First-principles data

Compound & Space group & Case & Method & Remark & ΔE$_{sub}$ [eV] \\
\hline
C15 TiCo$_2$ & Fd$\bar{3}$m & Ta-for-Co substitution (Ta$_{Co}$), 1 of 16 replaced & HSE06 & - & -0.77 \\
4H-SiC & P63mc & Re substituting for Si (site 1 of 2), 1 in 16 & LDA & doubtful: it includes the strain energy of another functional's geometry & 4.84 \\
trigonal NbWS$_2$Se$_2$ & P3m1 & I-for-Se substitution (I$_{Se}$) (site 3 of 4), 1 of 16 replaced & r2SCAN+rVV10 & - & 0.04 \\
tetragonal Ca$_5$In & P4/mmm & Pb-for-In substitution (Pb$_{In}$), 1 of 4 replaced & r²SCAN & doubtful & -0.29 \\
tetragonal Au$_2$Cu$_2$Sn & I4mm & Pt-for-Au substitution (Pt$_{Au}$) (10-fold site), 1 of 10 replaced & PBEsol & - & -0.27 \\
monoclinic Y$_7$Ga$_3$N$_2$ & P2/m & Al-for-Ga substitution (Al$_{Ga}$) (16-fold site), 1 of 6 replaced & PET-MAD-S 1.6 (machine-learned potential) & - & 0.08 \\
K2SrZn2S4 & C2/m & O substituting for S (3-fold site), 1 in 24 & PBEsol & - & -0.56 \\
orthorhombic BaTiO$_3$ & C222$_1$ & H-for-O substitution (H$_{O}$) (site 5 of 5), 1 of 18 replaced & HSE06 & doubtful: it includes the strain energy of another functional's geometry & 4.65 \\